Simulation summary

Within GGA-PBEsol, Co2NiPt7Pd2 (I4mm, #107) is found to have a density of electronic states g(E) within roughly 0.4 eV on either side of the Fermi level of 1.370 states/eV per atom, a spin polarization ratio near the Fermi energy of -21.38 % and a maximum spin magnetic moment on a single atom of 1.966 μB.